We ran r²SCAN+D3(BJ) on a Br atom occupying a Te lattice site (site 1 of 3) in a sheet of Pt4S2Se3Te3 (1-in-6 replacement) and found that its a-axis lattice constant is 3.732 Å, its lattice parameter b is 6.475 Å, its thickness d from the bottommost to the topmost atom is 8.480 Å, its average nearest-neighbor distance at the 3-coordinate dopant site is 2.724 Å and its change in the in-plane area per atom is -1.606 %.

When CoNi2Pd4Sb [P4/mmm, #123] is calculated with PET-OMat-S (machine-learned potential), the average volume per atom is 14 Å^3/atom.

When a neutral missing C atom (site 1 of 3) in Ti3Nb2Al2C3 [R3m, #160] (relative to the pure elements, supercell of 40 atoms) is calculated with GGA-PBEsol, the formation enthalpy is 2.4 eV.

When a (010)-oriented Y2PtSi surface [Amm2, #38] (4.0 Å thick) is calculated with GGA-PBEsol, the specific surface energy is 1.4 J m⁻².

When YScIr6B [F-43m] is calculated with HSE, the average volume per atom is 15 Å^3/atom.

When Sr2MgP2 [Cmc2_1, #36] is calculated with DD-r²SCANH, the theoretical band gap is 2.3 eV.

We ran HLE16 on a (11-20)-oriented InSbSnS surface [R3m, #160] (4.8 Å thick) and found that its EA is 4.6 eV.

We ran r²SCAN on Ge substituting for N in MnCN2 [R-3m] (1 in 16) and found that its a-axis lattice constant is 3.383 Å, its unit cell dimension c is 14.51 Å, its average distance from the dopant atom to the nearest neighboring atom is 1.785 Å and its relative variation of the volume per atom is 5.151 %.

We ran optB88-vdW on Sn substituting for Al in Pd3Al [I4/mcm] (1 in 8) (remark: doubtful: it includes the strain energy of another functional's geometry) and found that its substitution energy is 0.8 eV.

We ran r²SCAN+D3(BJ)-ATM on potassium metaniobate (KNbO3) [P4mm, #99] and found that its theoretical largest eigenvalue gap in the neighborhood of the Fermi level is 2.009 eV and its theoretical gap between the highest occupied and lowest unoccupied levels is 2.009 eV.

When a neutral missing Zn atom in Mg2ZnO3 [P-3m1, #164] (relative to the pure elements, supercell of 24 atoms) is calculated with MACE-MPA-0 (machine-learned potential), the formation enthalpy is 4.0 eV.

When a Si atom occupying a Pt lattice site in Pt2Al3 [P-3m1, #164] (1-in-18 replacement) is calculated with HSE, the DOS within ~0.4 eV of E_F is 0.140 states/eV per atom.

We ran N12 on Lu substituting for Sc in a sheet of ScOBr (1 in 8) and found that its ionization potential is 7.0 eV.

We ran HSE12s on a (001)-oriented pyrite-type SnN2 surface (12.7 Å thick) and found that its ionization potential is 4.5 eV.

We ran HSE on neutral antisite Ti on the Mn sublattice in Ti2MnTe6 [P-3m1, #164] (36 atoms/cell) and found that its total magnetization of the cell is 10.55 μB and its highest spin moment of any atom is 3.933 μB.

We ran GGA-PBEsol on a Pd atom occupying a Pt lattice site in Pt2Cu2Al [R-3m, #166] (1-in-14 replacement) and found that its DOS within ~0.4 eV of E_F is 0.587 states/eV per atom.